First-principles data

crystal & space group & system & theory & remark & result \\
\hline
(101) surface of α-cristobalite SiO$_{2}$ with 4.9 Q³ silanols/nm² & - & band of the bend of CH bonded to two C and Hf (mixed with the C-C stretch of CH bonded to two C and Hf; umbrella of CH3 bonded to N; the highest in wavenumber of 6 such; 3 modes per cell) at the reacting site before the step O-Hf(C5H5)(NMe2)(OH)* + H2O → O-Hf(C5H5)(OH)2* + HNMe2 (earlier: HfCp(NMe2)3 binds at O-H and loses NMe2 as HNMe2, then H2O replaces the grafted group's NMe2 with OH, releasing HNMe2), 1.6 nm² per periodic cell & r2SCAN+rVV10 & such values missed their lab check in r2SCAN+rVV10 & intensity-weighted band centre (harmonic) 1462 cm^-1; harmonic frequency of the deuterated isotopologue (D replacing H) 1295 cm^-1 \\
2H-tungsten(IV) selenide & - & chlorine–nitrogen complex (Cl$_\text{Se}$–N$_\text{Se}$), 2H polytype, at the measured lattice, charge 0, C3v symmetry, local vibrational mode: the highest of 3, 2-fold degenerate & r²SCAN & - & harmonic wavenumber 613 cm^-1; harmonic vibrational wavenumber (fewer displacements, as in the comparison of functionals) 616 cm^-1; harmonic LVM frequency (defect nitrogen as ¹⁵N instead of ¹⁴N) 593 cm^-1 \\
ordered Hf$_{0.5}$Zr$_{0.5}$O$_{2}$ & Pc & oxygen–oxygen complex (O$_\text{i}$–O$_\text{i}$), polar orthorhombic phase, Hf and Zr in alternate (001) planes, charge +2, at a 3-fold site of O, C1 symmetry, local vibrational mode: the 3rd highest of 3, mainly a stretch of O-O & PBEsol at r2SCAN's lattice & its lab check passed, but had no case like this; the structure may be metastable in r2SCAN & harmonic frequency calculated in the 96-atom host supercell with one k-point 832 cm^-1 \\
wurtzite ZnO & P63mc & Li on Zn's site, charge -1, C3v symmetry, local vibrational mode: the 2nd highest of 2, in a phonon gap & r²SCAN & its lab check passed, but had no case like this & harmonic wavenumber 345 cm^-1; ω$_{harm}$ (⁶Li substituted for ⁷Li at the defect Li) 348 cm^-1; harmonic vibrational frequency with ¹⁸O substituted for ¹⁶O at an O site 1.98 Å from the defect Li atom 338 cm^-1 \\
Si(111), with one OH on each top Si atom & - & band of the O-H stretch of OH bonded to Si (5 modes per cell) at the reacting site before the step O-H* + MoO2Cl2 → O-MoO2Cl* + HCl, 1.2 nm² cell & rev-vdW-DF2 & an idealized termination & intensity-weighted band centre (harmonic) 3633 cm^-1 \\
hydroxylated monoclinic ZrO$_{2}$(001) (bridging OH density 7.5 nm⁻²) & - & band of the O-H stretch of weakly hydrogen-bonded OH bonded to two Zr (one mode per cell) at the reacting site after the step O-H* + MoO2Cl2 → O-MoO2Cl* + HCl, 1.1 nm² per periodic cell & r2SCAN+rVV10 & such values missed their lab check in r2SCAN+rVV10; the product may have lower forms & harmonic wavenumber 3709 cm^-1; harmonic frequency of the deuterated isotopologue (D replacing H) 2700 cm^-1 \\
Ru(0001) with hcp-site O at one-quarter-monolayer coverage in a (2×2) arrangement & - & band of the antisymmetric C-H stretch of CH3 bonded to O (2 modes per cell) at the reacting site after the step MeOH → OMe* + H* (MeOH dissociates at a bond to H), 1.0 nm² per periodic cell & GGA-PBEsol & such values missed their lab check in r2SCAN+rVV10; the product may have lower forms & intensity-weighted band centre (harmonic) 3034 cm^-1 \\
Si0.5Ge0.5(100)-(2×1), with one H on each dimer atom & - & band of the antisymmetric C-H stretch of CH3 bonded to N (mixed with the antisymmetric C-H stretch of CH3 bonded to C; the higher in wavenumber of 2 such; one mode per cell) at the reacting site after the step Si-H* + Hf(NEtMe)4 → Si-Hf(NEtMe)3* + HNEtMe, 1.2 nm² cell & r2SCAN+rVV10 & one random arrangement of the alloy; the product may have lower forms & harmonic wavenumber 3087 cm^-1; band position with Morse anharmonic correction 2959 cm^-1; harmonic frequency of the deuterated isotopologue (D replacing H) 2284 cm^-1 \\
β-Si$_{3}$N$_{4}$(0001) covered with NH$_{2}$ (6.0 nm⁻²) and NH (6.0 nm⁻²) & - & band of the Si-N stretch of NH2 bonded to Hf and Si (the higher in wavenumber of 2 such; 3 modes per cell) at the reacting site after the step N-H* + HfBr4 → N-HfBr3* + HBr, 1.5 nm² per periodic cell & GGA-PBEsol & such values missed their lab check in r2SCAN+rVV10; the product may have lower forms & intensity-weighted band centre (harmonic) 798 cm^-1 \\
4H-SiC & P63mc & C on Si's site next to a vacancy of Si, 4H polytype, charge -2, Cs symmetry, local vibrational mode: the 3rd highest of 4 found about its light atoms, mainly a stretch of C-C, in a phonon gap & r²SCAN & its lab check passed, but had no case like this; the ground state's spin is unsure; further local modes may be missing & harmonic wavenumber 676 cm^-1; vibrational frequency in the harmonic approximation with the defect's C labelled as ¹³C rather than ¹²C 673 cm^-1; harmonic LVM frequency ω with ¹³C instead of ¹²C at one neighbour 1.69 Å from the defect C atom 663 cm^-1 \\
hydroxylated monoclinic HfO$_{2}$(001) (bridging OH density 7.6 nm⁻²) & - & band of the bend of OH bonded to two Hf (mixed with the antisymmetric Hf-O stretch of O bonded to three Hf; the 4th highest in wavenumber of 4 such; one mode per cell) at the reacting site before the step O-H* + (O)2HfCl2* → (O)3HfCl* + HCl (earlier: HfCl4 binds at O-H and loses Cl as HCl, then the grafted group loses Cl as HCl to another O-H; one surface proton had also moved), 1.1 nm² per periodic cell & r2SCAN+rVV10 & such values missed their lab check in r2SCAN+rVV10; less sure, as it couples to atoms that were held & harmonic wavenumber 656 cm^-1 \\
clean Rh(111) surface & - & band of the antisymmetric deformation of CH3 bonded to Al and Rh (mixed with the antisymmetric deformation of CH3 bonded to Al; the higher in wavenumber of 2 such; one mode per cell) at the reacting site before the step Cl* + AlMe2* → AlMe2Cl (earlier: AlMe2Cl monomer dissociates at its bond to Cl), 1.0 nm² per periodic cell & rev-vdW-DF2 & such values missed their lab check in r2SCAN+rVV10 & harmonic wavenumber 1401 cm^-1 \\
cubic yttrium sesquioxide & - & hafnium–silicon complex (Hf$_\text{Y}$–Si$_\text{Y}$), charge -1, C1 symmetry, local vibrational mode: the highest of 2 found about its light atoms, mainly a stretch of O-Si & PBEsol at r2SCAN's lattice & its lab check passed, but had no case like this & harmonic wavenumber 714 cm^-1 \\
clean Cu(111) surface & - & band of the rock of CH3 bonded to Si (the 3rd highest in wavenumber of 3 such; one mode per cell) at the reacting site after the step SiMe3(NMe2) → SiMe3* + NMe2*, 0.9 nm² per periodic cell & rev-vdW-DF2 & such values missed their lab check in r2SCAN+rVV10; the product may have lower forms & harmonic wavenumber 671 cm^-1 \\
bare InP(110) & - & band of the antisymmetric Hf-Cl stretch of Cl bonded to Hf and In (one mode per cell) at the reacting site after the step HfCl4 → HfCl3* + Cl*, 1.5 nm² per periodic cell & GGA-PBEsol & the product may have lower forms & harmonic wavenumber 354 cm^-1 \\
bare Mo(110) & - & band of the C-H stretch of CH bonded to two C and two Mo (4 modes per cell) at the reacting site after the step RuCp2 → Ru(C5H5)* + C5H5*, 1.1 nm² cell & rev-vdW-DF2 & such values missed their lab check in r2SCAN+rVV10; the product may have lower forms & intensity-weighted band centre (harmonic) 3048 cm^-1 \\
clean Ir(111) surface & - & loss peak (mostly the symmetric C-H stretch of CH3 bonded to Al and Ir) in the infrared difference spectrum (after less before, reacting groups only, field normal to the surface, 20 cm-1 line width) of the step Cl* + AlMe2* → AlMe2Cl (earlier: AlMe2Cl monomer dissociates at its bond to Cl), 1.0 nm² per periodic cell & r2SCAN+rVV10 & such values missed their lab check in r2SCAN+rVV10; the product may have lower forms & harmonic wavenumber 2943 cm^-1 \\
hydroxylated α-Al$_{2}$O$_{3}$(0001) with a bridging OH density of 15.3 nm⁻² & - & band of the bend of OH bonded to two Al and Hf (the higher in wavenumber of 2 such; 2 modes per cell) at the reacting site after the step O-H* + HfBr4 → O-HfBr3* + HBr, 1.4 nm² per periodic cell & GGA-PBEsol & such values missed their lab check in r2SCAN+rVV10; the product may have lower forms & intensity-weighted band centre (harmonic) 1090 cm^-1 \\
bare Al(111) & - & band of the Mo-C stretch of C bonded to Mo and O (one mode per cell) at the reacting site after the step Mo(CO)6 → Mo(CO)5* + CO*, 1.1 nm² cell & rev-vdW-DF2 & such values missed their lab check in r2SCAN+rVV10; the product may have lower forms & harmonic wavenumber 402 cm^-1 \\
AlN(10-10) slab with a single H adsorbed on every top-layer N and a single OH on every top-layer Al & - & band of the bend of OH bonded to Al (mixed with the Al-O stretch of OH bonded to Al; 3 modes per cell) at the reacting site before the step O-H* + Hf(NMe2)4 → O-Hf(NMe2)3* + HNMe2, 0.9 nm² per periodic cell & GGA-PBEsol & - & intensity-weighted band centre (harmonic) 834 cm^-1 \\
hydroxylated bixbyite In2O3(111), with 3.4 bridging OH per nm² & - & band of the symmetric In-O stretch of OH bonded to three In (mixed with the In-O stretch of OH bonded to Hf and In; one mode per cell) at the reacting site after the step O-H* + HfCl4 → O-HfCl3* + HCl, 1.8 nm² cell & r2SCAN+rVV10 & such values missed their lab check in r2SCAN+rVV10; the product may have lower forms; less sure, as it couples to atoms that were held & harmonic wavenumber 396 cm^-1; harmonic frequency of the deuterated isotopologue (D replacing H) 382 cm^-1 \\
A-type lanthanum sesquioxide & - & aluminum–hafnium complex (Al$_\text{La}$–Hf$_\text{La}$), charge -1, C1 symmetry, local vibrational mode: the 4th highest of 4 found about its light atoms, mainly a stretch of O-Al & r²SCAN & its lab check passed, but had no case like this & harmonic wavenumber 593 cm^-1; harmonic vibrational frequency with ¹⁸O substituted for ¹⁶O at an O site 1.83 Å from the defect Al atom 577 cm^-1 \\
hexagonal germanium(IV) oxide & - & phosphorus–vacancy complex (P$_\text{Ge}$–Vac$_\text{O}$), charge -1, C1 symmetry, local vibrational mode: the 2nd highest of 7, mainly a stretch of O-P & r²SCAN & its lab check passed, but had no case like this & harmonic wavenumber 1058 cm^-1; harmonic vibrational frequency with ¹⁸O substituted for ¹⁶O at an O site 1.55 Å from the defect P atom 1023 cm^-1 \\
zincblende gallium monoarsenide & F-43m & nitrogen–silicon complex (N$_\text{As}$–Si$_\text{Ga}$), charge -1, Cs symmetry, local vibrational mode: the highest of 5, shared by the defect's Si and N & r²SCAN & - & harmonic wavenumber 822 cm^-1; harmonic frequency calculated in the 64-atom host supercell with one k-point 819 cm^-1; harmonic LVM frequency (defect nitrogen as ¹⁵N instead of ¹⁴N) 802 cm^-1; wavenumber ν̃ in the harmonic approximation (Si-30 replacing Si-28 on the defect's Si site) 816 cm^-1 \\
clean p(2×2)-reconstructed Ge(100) surface with asymmetric dimers & - & band of the Ge-N stretch of N bonded to two C and Ge (mixed with the motion of the slab's own bonds; the lower in wavenumber of 2 such; one mode per cell) at the reacting site after the step Hf(NEtMe)4 → Hf(NEtMe)3* + NEtMe*, 1.3 nm² per periodic cell & r2SCAN+rVV10 & the product may have lower forms & harmonic wavenumber 324 cm^-1; harmonic frequency of the deuterated isotopologue (D replacing H) 281 cm^-1 \\